free-standing (110) slab of tetragonal (P42/nmc) Hf0.5Zr0.5O2 with 8 cation layers, indexed using lattice parameters 3.6, 3.6 and 5.2 Å, alternating planes of hafnium and zirconium, uptake of 2 H2O per 26 Å² cell on each face by HSE06 on r²SCAN+rVV10 geometries (remark: this method missed its lab check; it may have no barrier to the lower form; sensitive to the arrangement of H; only metastable; the k-mesh can miss a band edge) -> mean bulk-based ionization potential (IP) of the top and bottom surfaces 6.72 eV
freestanding (011)-oriented ZrO2 thin film 8 cation layers thick, cut from the ferroelectric orthorhombic Pca2_1 phase, c-axis polarization, 1 HCl added to each side of the slab, in-plane cell area 38 Å² by one-shot HSE06 on r²SCAN+rVV10 orbitals and geometries (remark: this method missed its lab check; it may have no barrier to the lower form; sensitive to the arrangement of H; only metastable; the k-mesh can miss a band edge) -> bulk-referenced IP on the positive side of the polarization 8.10 eV, ionization energy from the bulk VBM at the negative polar surface 9.93 eV
free-standing rutile (P42/mnm) SnO2(110) slab with 4 cation layers, 2×1 supercell, 2 × (NH substituted for O) per 43 Å² cell on each surface by r²SCAN+rVV10 (remark: not checked against measurements; sensitive to the arrangement of H; the k-mesh can miss a band edge) -> ionisation energy I (mean of top and bottom faces) 5.92 eV, depth of the conduction band minimum below the vacuum level, averaged over both faces 4.55 eV, calculated band-gap energy (counting any surface states) 1.37 eV
a free-standing (101) film of 4 cation layers cut from anatase (I41/amd) TiO2, 2×1 cell, with 2 HCl taken up on each face per 39 Å² cell by one-shot HSE06 on r²SCAN+rVV10 orbitals and geometries (remark: this method missed its lab check; sensitive to the arrangement of H; the k-mesh can miss a band edge) -> mean bulk-based ionization potential (IP) of the top and bottom surfaces 9.15 eV
freestanding HfO2 membrane with (101) faces and 7 cation layers, derived from the centrosymmetric Pbcn polymorph, orientation given in the axes of a 4.9 × 5.7 × 5.2 Å cell, both faces clean by r²SCAN+rVV10 (remark: the same calculation in HSE06 missed its lab check; the k-mesh can miss a band edge) -> IP (bulk VBM, higher-vacuum-level side) 7.14 eV, bulk-based ionization potential (IP) of the surface with lower E_vac 6.83 eV
β-Ga2O3(100) slab in vacuum (3 cation layers, bulk space group C2/m), orientation given in the axes of a 12.2 × 3.0 × 5.8 Å cell, both faces clean by HSE06 on r²SCAN+rVV10 geometries (remark: not checked against measurements; the k-mesh can miss a band edge) -> ionisation energy on the higher-vacuum-level side 9.07 eV, ionization potential (IP) at the face with the lower vacuum level 6.87 eV, electron affinity referenced to the higher of the slab's two vacuum levels 6.10 eV, electron affinity (E_vac − EC), lower-E_vac surface 3.90 eV, calculated band-gap energy (counting any surface states) 2.97 eV